DFT results

r²SCAN-D4/SMD//B3LYP-D4 predicts that Si–Ge bond cleavage in SiH(OH)2-GeH3 (a cluster model of SiGe) by NH2O⁻ in aqueous solution (3 added explicit waters, c(etchant) = 1 mol/L, along the associative path) (remark: this method missed its lab check) has a ΔG of the reactant complex vs. separated reactants (25 °C) of -31.6 kJ/mol, a relative Gibbs energy of TS1 (Si-O formation, 25 °C, separated reactants taken as zero) of 9.3 kJ/mol, a ΔG(INT1, adduct) at 25 °C relative to separated reactants of -11.4 kJ/mol, a ΔG_TS2 relative to the free reactants (Si-Ge breaking, T = 25 °C) of -6.5 kJ/mol, a ΔG(IM2) relative to isolated reactants (bond cleaved, new group on central atom, T = 25 °C) of -46.2 kJ/mol and a ΔG(TS3, H transfer) vs. separated reactants at 25 °C of -42.6 kJ/mol. PBE0-D3(BJ)/SMD//B3LYP-D4 gives H3O⁺-assisted hydrolysis of In(OH)2(H2O)–AsH2 (a cluster mimicking InAs) at the In–As bond in water (no extra explicit H2O, [etchant] = 1 M, hydrolytic pathway) (remark: this method missed its lab check; includes the metal's uptake of water; the metal may hold too few waters; with so few waters the separated reactants lie too high, so the etchant seems too reactive) a ΔG of the reactant complex vs. separated reactants (25 °C) of -98.8 kJ/mol, a Gibbs energy of the first transition state relative to the separated reactants, 2 H transfers, 25 °C of 8.2 kJ/mol, a Gibbs free energy of the intermediate (bond intact, no new ligand other than water on the metal) relative to the separated reactants at 25 °C of -44.4 kJ/mol, a ΔG_TS2 relative to the free reactants (In-As breaking, T = 25 °C) of -3.3 kJ/mol and a ΔG(separated reactants → product complex) at 25 °C of -9.5 kJ/mol. ωB97M-V/SMD//B3LYP-D4 predicts that the aqueous cleavage of the Ge-Ge bond of Ge(OGeH3)3-GeH3 (a cluster model of germanium under its native oxide) by HF (3 added explicit waters, c(etchant) = 1 mol/L, along the associative path) (remark: this method missed its lab check) has a ΔG of the reactant complex vs. separated reactants (25 °C) of 17.8 kJ/mol, a Gibbs energy change at 25 °C on going from the separated reactants to transition state 1 (Ge-F formation accompanied by 2 H transfers) of 51.7 kJ/mol, a ΔG(INT1, adduct) at 25 °C relative to separated reactants of 50.5 kJ/mol, a ΔG_TS2 (Ge-Ge breaking, T = 25 °C, relative to the free reactants) of 156.8 kJ/mol, a ΔG(IM2) relative to isolated reactants (bond cleaved, new group on central atom, T = 25 °C) of 140.3 kJ/mol and a Gibbs free energy change at 25 °C from the separated reactants to the third transition state (2 H transfers) of 141.2 kJ/mol. PBE0-D3(BJ)/SMD//B3LYP-D4 gives silicon–carbon bond cleavage by the F⁻ ion in water for SiC or SiCO modeled as the cluster SiF3-CH2Si(OH)3 (3 added explicit waters, c(etchant) = 1 mol/L, along the associative path) (remark: this method missed its lab check) a ΔG of the reactant complex vs. separated reactants (25 °C) of 10.5 kJ/mol, a Gibbs free energy of the first transition state (Si-O bond formation and H transfer) relative to the separated reactants at 25 °C of 35.5 kJ/mol, a ΔG(INT1, adduct) at 25 °C relative to separated reactants of 6.6 kJ/mol, a G_rel of TS2 (Si–F forming, 3 × H transfer, 25 °C, zero at isolated reactants) of 63.8 kJ/mol, a relative Gibbs energy of the adduct INT2 (25 °C, separated reactants as zero) of 18.5 kJ/mol and a Gibbs energy of the third transition state relative to the separated reactants (Si-C breaking and H transfer, 25 °C) of 100.3 kJ/mol. LC-ωPBE-D3(BJ)/SMD//B3LYP-D4 gives the breaking of the germanium–germanium bond in GeH(GeH3)(OH)-GeH3 (a molecular model of germanium) by the HF2⁻ anion with the NH4⁺ cation in water (3 more waters included explicitly, 1 mol dm⁻³ etchant with its components already associated, proceeds directly with no adduct) (remark: this method missed its lab check) a ΔG of the reactant complex vs. separated reactants (25 °C) of 19.7 kJ/mol, a ΔG(TS) relative to separated reactants (Ge–F formation, Ge–Ge scission, H transfer, 25 °C) of 153.1 kJ/mol and a ΔG(separated reactants → product complex) at 25 °C of 9.5 kJ/mol. ωB97M-V/C-PCM//B3LYP-D4 predicts that the aqueous oxidation of the Si-Si bond of SiF3-SiF3 (a cluster model of silicon) by peracetic acid (3 further explicit waters, etchant at 1 mol/L, multistep oxidation) (remark: this method missed its lab check) has a ΔG of the reactant complex vs. separated reactants (25 °C) of 4.9 kJ/mol, a relative Gibbs energy of TS1 (Si-O formation, 25 °C, separated reactants taken as zero) of 8.6 kJ/mol, a ΔG(IM1) vs. separated reactants (bond intact, 25 °C) of 1.7 kJ/mol, a ΔG_TS2 relative to the free reactants (Si-O bond forming, T = 25 °C) of 10.0 kJ/mol, a relative free energy of the second intermediate (reference: separated reactants), bond not yet broken, 25 °C of 0.7 kJ/mol and a Gibbs energy of the third intermediate relative to the separated reactants (with the bond whole, 25 °C) of 16.2 kJ/mol. LC-ωPBE-D3(BJ)/SMD//B3LYP-D4 predicts that Si-Cl bond cleavage in Si(SiH3)3-Cl (cluster model of halogen-etched Si) by aqueous HF2⁻ (2 added explicit waters, c(etchant) = 1 mol/L, along the associative path) (remark: this method missed its lab check) has a ΔG of the reactant complex vs. separated reactants (25 °C) of 23.7 kJ/mol, a relative Gibbs energy of the intermediate adduct (25 °C, separated reactants taken as zero) of -0.8 kJ/mol and a ΔG(separated reactants → product complex) at 25 °C of -12.5 kJ/mol. LC-ωPBE-D3(BJ)/SMD//B3LYP-D4 predicts that the aqueous cleavage of the Si-Si bond of SiF-Si at a corner of a ten-atom cage cut from silicon and capped with H, as on a (111) face (a cluster model of silicon) by HF with H3O⁺ (explicit solvation by 3 extra waters, 1 molar etchant in preassociated form, associative channel) (remark: this method missed its lab check) has a ΔG of the reactant complex vs. separated reactants (25 °C) of 30.2 kJ/mol, a Gibbs free energy of the first transition state (Si-F bond formation and H transfer) relative to the separated reactants at 25 °C of 87.6 kJ/mol, a relative Gibbs energy of the intermediate adduct (25 °C, separated reactants taken as zero) of 85.1 kJ/mol, a free energy of the second transition state (Si–Si bond breaking with hydrogen transfer) with respect to the isolated reactants at 25 °C of 144.2 kJ/mol and a ΔG(separated reactants → product complex) at 25 °C of -43.4 kJ/mol. ωB97M-V/SMD//B3LYP-D4 predicts that the Si-Ge bond-breaking step in wet etching of SiGe (modeled by the Si(GeH3)(OH)2-GeH3 cluster) by liquid water (no added explicit water, 1 mol L⁻¹ etchant, direct reaction path bypassing any adduct) (remark: this method missed its lab check) has a ΔG of the reactant complex vs. separated reactants (25 °C) of 5.7 kJ/mol, a transition-state free energy relative to infinitely separated reactants at 25 °C (Si–O bond forms as Si–Ge bond breaks, with H transfer) of 123.0 kJ/mol and a ΔG(separated reactants → product complex) at 25 °C of -88.3 kJ/mol. LC-ωPBE-D3(BJ)/SMD//B3LYP-D4 predicts that ClO⁻-mediated Ge–Ge bond oxidation of the Ge model cluster GeH2(OH)–GeH3 in water (microsolvated by 3 additional H2O, c(etchant) = 1 mol/L, oxidation in multiple steps) (remark: this method missed its lab check) has a ΔG of the reactant complex vs. separated reactants (25 °C) of 25.0 kJ/mol, a relative Gibbs energy of the intermediate adduct (25 °C, separated reactants taken as zero) of 40.6 kJ/mol, a Gibbs energy of the second transition state relative to the separated reactants (Ge-O forms, Ge-Ge breaks and O-Cl breaks, 25 °C) of 123.3 kJ/mol and a ΔG(separated reactants → product complex) at 25 °C of -331.3 kJ/mol. LC-ωPBE-D3(BJ)/SMD//B3LYP-D4 predicts that the aqueous cleavage of the Si-O bond of Si(OH)2-O in the ring Si(OH)2O(SiH2O)3 (a cluster model of SiO2) by F⁻ with NH4⁺ (explicit solvation by 3 extra waters, 1 molar etchant in preassociated form, associative channel) (remark: this method missed its lab check) has a ΔG of the reactant complex vs. separated reactants (25 °C) of 14.4 kJ/mol, a relative Gibbs energy of TS1 (Si-F formation, 25 °C, separated reactants taken as zero) of 39.8 kJ/mol, a relative Gibbs energy of the intermediate adduct (25 °C, separated reactants taken as zero) of 25.0 kJ/mol, a ΔG_TS2 relative to the free reactants (Si-O breaking, T = 25 °C) of 66.6 kJ/mol and a ΔG(separated reactants → product complex) at 25 °C of 31.9 kJ/mol. r²SCAN-D4/SMD//B3LYP-D4 gives the aqueous WO2(OH)-OWO2OH + Cl⁻ reaction (W–O cleavage, WO3 cluster model) (3 additional explicit water molecules, 1 M etchant, pathway in which the metal first binds the incoming group) (remark: this method missed its lab check; includes the metal's uptake of water; the metal may hold too few waters; forms with a further bridge, which can be much lower, were left out) a ΔG of the reactant complex vs. separated reactants (25 °C) of -53.8 kJ/mol, a relative Gibbs energy of TS1 (W-Cl formation, 25 °C, separated reactants taken as zero) of -46.4 kJ/mol, a Gibbs free energy of the intermediate (bond intact, new non-water ligand on the metal) relative to the separated reactants at 25 °C of -57.0 kJ/mol and a ΔG(separated reactants → product complex) at 25 °C of -19.3 kJ/mol. LC-ωPBE-D3(BJ)/SMD//B3LYP-D4 gives the aqueous cleavage of the Ge-O bond of Ge(SiH3)3-OH (a cluster model of SiGe) by HF with H3O⁺ (3 further explicit waters, etchant at 1 mol/L, its parts already together, associative path) (remark: this method missed its lab check) a ΔG of the reactant complex vs. separated reactants (25 °C) of 7.3 kJ/mol, a relative Gibbs energy of the intermediate adduct (25 °C, separated reactants taken as zero) of 13.2 kJ/mol and a ΔG(separated reactants → product complex) at 25 °C of 7.4 kJ/mol. PBE0-D3(BJ)/SMD//B3LYP-D4 gives the aqueous cleavage of the Si-O bond of Si(OSiH3)3-OH (a cluster model of SiO2) by water (helped by acetic acid) (3 added explicit waters, c(etchant) = 1 mol/L, along the associative path) (remark: this method missed its lab check) a ΔG of the reactant complex vs. separated reactants (25 °C) of 8.7 kJ/mol, a relative Gibbs energy of TS1 (Si-O formation, 25 °C, separated reactants taken as zero) of 59.1 kJ/mol, a relative Gibbs energy of the intermediate adduct (25 °C, separated reactants taken as zero) of 54.4 kJ/mol, a free energy at 25 °C of the transition state TS2 for Si–O cleavage with 2-fold H transfer relative to the reactants at infinite separation of 66.0 kJ/mol and a ΔG(separated reactants → product complex) at 25 °C of 15.2 kJ/mol. r²SCAN-D4/SMD//B3LYP-D4 gives the aqueous oxidation of the In-P bond of In(OH)2(H2O)-PH2 (a cluster model of InP) by H2O2 (no further explicit waters, etchant at 1 mol/L, multistep oxidation) (remark: this method missed its lab check; includes the metal's uptake of water; the metal may hold too few waters) a ΔG of the reactant complex vs. separated reactants (25 °C) of -4.7 kJ/mol, a Gibbs energy of the first transition state relative to the separated reactants, 2 H transfers, 25 °C of 87.4 kJ/mol, a Gibbs energy of the first intermediate relative to the separated reactants, with the bond whole and no new group other than water on the metal, 25 °C of 38.7 kJ/mol, a G(TS2) − G(separated reactants) for the In–O bond-forming and H-transfer step at 25 °C of 62.1 kJ/mol, a ΔG of the second intermediate vs. separated reactants (bond intact, new ligand other than H2O on the metal, 25 °C) of 31.7 kJ/mol and a relative free energy of the third TS with respect to the separated reactants, P-O forms, In-P breaks, O-O breaks and H transfers, 25 °C of 70.6 kJ/mol. PBE0-D3(BJ)/SMD//B3LYP-D4 predicts that the aqueous cleavage of the Ti-O bond of Ti(OH)3-OSi(OH)3 (a cluster model of a silicate of Ti) by acid hydrolysis with H3O⁺ (3 further explicit waters, etchant at 1 mol/L, hydrolysis) (remark: this method missed its lab check; includes the metal's uptake of water; the metal may hold too few waters; forms with a further bridge, which can be much lower, were left out) has a ΔG of the reactant complex vs. separated reactants (25 °C) of 6.9 kJ/mol, a free energy barrier to Ti–O bond breaking measured from the isolated reactants at 25 °C of 33.6 kJ/mol and a ΔG(separated reactants → product complex) at 25 °C of 27.2 kJ/mol. ωB97M-V/SMD//B3LYP-D4 predicts that the aqueous cleavage of the Si-N bond of SiF3-NHCH3 (a cluster model of SiCN) by acid hydrolysis with H3O⁺ (3 further explicit waters, etchant at 1 mol/L, associative path) (remark: this method missed its lab check; probably too high, as the hydronium must stay beside the bond) has a ΔG of the reactant complex vs. separated reactants (25 °C) of 42.2 kJ/mol, a relative Gibbs energy of TS1 (Si-O formation, 25 °C, separated reactants taken as zero) of 45.7 kJ/mol, a ΔG(INT1, adduct) at 25 °C relative to separated reactants of -18.7 kJ/mol, a G(TS2) − G(separated reactants) for H transfer at 25 °C of -18.1 kJ/mol, a relative Gibbs energy of the adduct INT2 (25 °C, separated reactants as zero) of -35.1 kJ/mol and a ΔG(TS3, Si–N cleavage + H transfer) vs. separated reactants at 25 °C of 19.8 kJ/mol. LC-ωPBE-D3(BJ)/SMD//B3LYP-D4 gives the aqueous cleavage of the Al-N bond of Al(OH)F(H2O)-NHAl(OH)2(H2O) (a cluster model of AlN) by OH⁻ (3 further explicit waters, etchant at 1 mol/L, hydrolysis) (remark: this method missed its lab check; includes the metal's uptake of water; the metal may hold too few waters; forms with a further bridge, which can be much lower, were left out) a ΔG of the reactant complex vs. separated reactants (25 °C) of -52.3 kJ/mol, a free energy barrier to Al–N bond breaking measured from the isolated reactants at 25 °C of -1.9 kJ/mol and a ΔG(separated reactants → product complex) at 25 °C of -89.1 kJ/mol. LC-ωPBE-D3(BJ)/SMD//B3LYP-D4 predicts that Si(OSiH3)2(SiH3)-H + NH2O⁻ (Si-H cleavage in water, Si native oxide cluster model) (3 added explicit waters, c(etchant) = 1 mol/L, along the associative path) (remark: this method missed its lab check) has a ΔG of the reactant complex vs. separated reactants (25 °C) of 31.6 kJ/mol, a relative Gibbs energy of the intermediate adduct (25 °C, separated reactants taken as zero) of -13.1 kJ/mol, a Gibbs free energy ΔG at 25 °C of the second transition state, in which the Si–H bond breaks and hydrogen is transferred, referenced to infinitely separated reactants of 36.1 kJ/mol and a ΔG(separated reactants → product complex) at 25 °C of -88.5 kJ/mol. r²SCAN-D4/SMD//B3LYP-D4 gives the aqueous-phase attack of the H2F3⁻ ion that cleaves the Si–N bond of Si(NHSiH3)2(NH2)-NH2 (a cluster representing silicon nitride) (3 added explicit waters, c(etchant) = 1 mol/L, along the associative path) (remark: this method missed its lab check) a ΔG of the reactant complex vs. separated reactants (25 °C) of -8.7 kJ/mol, a relative Gibbs energy of TS1 (Si-F formation, 25 °C, separated reactants taken as zero) of 6.9 kJ/mol, a relative Gibbs energy of the intermediate adduct (25 °C, separated reactants taken as zero) of -50.9 kJ/mol, a ΔG_TS2 relative to the free reactants (Si-N breaking, T = 25 °C) of -26.3 kJ/mol and a ΔG(separated reactants → product complex) at 25 °C of -99.7 kJ/mol.